[r²SCAN] HfSi8TiZr2 in Cm: formation enthalpy = -0.6 eV atom⁻¹
[GGA-PBE] HfO6Sr2Ti in P4/mmm: formation enthalpy = -3.3 eV atom⁻¹